Simulation summary

Task: estimate the PBEsol result for Fe3Ni [Cmmm, no. 65].
Answer: total magnetic moment per atom 1.98 μB per atom